Crystal  Case  Functional  Remark  Formation energy (against CH4(g) and H2(g)) [eV]  Change in adsorption energy from the clean surface (positive if weaker) [eV]
CH2CH adsorbed on Al/Sc-terminated Al3Sc(111) precovered with 13.8 N per nm²  1.16 nm² cell  r2SCAN+rVV10//rev-vdW-DF2  the same calculation in rev-vdW-DF2 missed its lab check on clean surfaces; the surface itself rearranges; the layer rearranges into a higher form than its reference, and a lower one may exist; the layer has a lower arrangement that the search missed; the layer is metastable  1.56  -0.63